Computed values

Q: What does r2SCAN+rVV10 give for F-substituted a-HfO2, 1.7 of the initial 6.7 OH per nm² exchanged for F (1.20 nm² cell) (remark: from a provisional projection; one patch of a glass that a learned potential made)?
A: The mean F-Hf ICOHP (added F bonded to 1 Hf) is -6.47 eV and the mean F-Hf bond order ICOBI (added F bonded to 1 Hf) is 0.74.